Within optB88-vdW//rev-vdW-DF2, HCOOH* → COOH* + H* on acac-precovered Ir(211) (1.6 acac/nm²) (1.82 nm² cell, acac: acetylacetonate) (remark: the same calculation in rev-vdW-DF2 missed its lab check on clean surfaces' barriers; the layer has a lower arrangement that the search missed; counts from the reactant's rearranged layer; the top may be too high, as its layer is in a higher form than the reactant's; the search may have missed a lower arrangement of the layer; any barrier to entering the layer is left out) is found to have a transition-state energy relative to the gas-phase reactant of -0.72 eV.
Au replacing Si in 4H-SiC (4H polytype, charge -2, spin 1/2, on the hexagonal site of Si, about Cs symmetry, nucleus: Si with 4 C at 1.80 to 1.90 Å, 3.12 Å from the atom with the most spin, mean of 2 alike) was studied in PBEsol on HSE06 geometries, where its N↑ − N↓ in the atom's Voronoi cell equals 0.005 electrons.
Within HSE06 on r2SCAN geometries, the recoil ejection of H from the surface of hydroxylated β-Ga2O3(010), with 5.8 terminal OH and 5.8 bridging OH per nm² (H recoil perpendicular to and away from the surface, outermost site, 1 H–O surface bond, cell area 1.37 nm², 0 K) (remark: not checked against measurements) is found to have a frozen-geometry removal energy E_rem of neutral H of 5.40 eV.
The recoil ejection of Cl from the surface of reconstructed amorphous SiO2 with free OH after addition of HCl at 0.7 per nm² (single recoil event of 6.906 eV, Cl knocked outward at 0° to the surface normal, starting 0.33 Å below the highest atom, 1 Cl-Si bond to the substrate, 1.45 nm² supercell at 0 K) was studied in r2SCAN molecular dynamics (remark: a learned potential made the glass), where its force pulling the Cl atom back toward the surface at 104.74 fs equals 0.22 eV/Å.
Within DFT (r2SCAN), a (0001)-oriented Si surface [P63/mmc, No. 194] (hexagonal-diamond structure, 19.0 Å slab, cut between atomic planes 2.37 Å apart, reconstructed in a cell of 3.83 × 6.63 Å, for the Si atom 0.50 Å below the outermost atom) (remark: may depend on the slab's thickness) is found to have a net Bader charge of -0.34 e and a minimum Si-Si distance of 2.277 Å.
C replacing Al in AlN (total spin moment of 1 μB in the +2 charge state and 0 μB in the +1 charge state) was studied in DD-r2SCAN, where its charge-state transition level (+2/+1) referenced to the VBM equals 1.03 eV and its charge-state transition level (+2/+1) under the CBM equals 5.62 eV.
Within r2SCAN molecular dynamics, one impact of a neutral 25 eV H atom on rearranged form of amorphous Al2O3 with F (incident along the normal, aimed at a point 0.1 Å from the highest Al atom, on a line that passes 0.84 Å from F 1.3 Å above the top and 0.10 Å from Al at the top, slab at 0 K) (remark: one trajectory, not a mean; a learned potential made the glass) is found to have a kinetic energy of the atoms remaining in or on the target in the last MD frame (95 fs) of 1.73 eV, a potential energy change at the end of the simulation (95 fs) of 1.15 eV and a heat carried away to the surrounding material via damping during the entire 95 fs simulation of 0.05 eV.
a bilayer of α-In2Se3-type Al2Se3 (fourfold side down) on α-In2Se3-type Al2Se3 (fourfold side up) sliding from AcBbA BcCaB to AcBbA CaAbC stacking (sites lettered from the bottom, anions in capitals) was studied in rev-vdW-DF2 (remark: not checked against measurements; sensitive to the choice of valence shells; a change to the β form may be easier than sliding), where its sliding energy barrier equals 14.13 meV per unit cell and its interlayer sliding barrier per unit area equals 1.151 meV Å⁻².
Ti at an interstitial site in alpha-NbO2 was studied in hybrid DFT (HSE06) (remark: this charge state isn't settled), where its nearest-neighbor Ti-O distance (charge state +5) equals 2.04 Å, its nearest-neighbor Ti-O distance (charge state +1) equals 1.99 Å and its nearest-neighbor Ti-O distance (charge state 0) equals 2.06 Å.
Within r2SCAN-D4/SMD//B3LYP-D4, hydrolysis of Al(OH)2(H2O)–NHAl(OH)2(H2O) (a cluster mimicking AlN) at the Al–N bond promoted by NH3(aq) (hydrolysis reaction, 3 additional explicit waters, etchant concentration 1 mol/L) (remark: this method missed its lab check; the change with temperature is unreliable; the metal has fewer neighbors than in many solids, so may react far more easily than its film; the metal may hold too few waters; ωB97M-V's barriers on metals are below measured ones; forms with a further bridge, which can be much lower, were left out) is found to have a log10 of the per-bond transition state theory rate in s⁻¹ at 80 °C in 1 M etchant of 6.4.
Within rev-vdW-DF2, a subsurface O interstitial in RuAl(110) (Al/Ru termination) (weakest-bound of 4 O_ads per cell (5.3 nm⁻²) taken to its lowest-energy O_sub site ≤ 2.15 Å deep, the rest remaining O_ads) is found to have a maximum host displacement Δr_max due to all O atoms in the cell of 0.69 Å and an O-induced host strain energy (supercell total for all O atoms) of 1.96 eV.
The band of the Hf-O stretch of OH bonded to Hf (mixed with the torsion of OH bonded to Hf; one mode per cell) at the reacting site before the step O-H* + InMe3 → O-InMe2* + CH4 on hydroxylated (-111) face of monoclinic-phase HfO2 with singly coordinated OH at 2.3 nm⁻² and bridging OH at 2.3 nm⁻² (cell covering 1.3 square nanometres) was studied in DFT-PBEsol (remark: not checked against measurements), where its IR intensity per cell with the field normal to the surface equals 29 km/mol.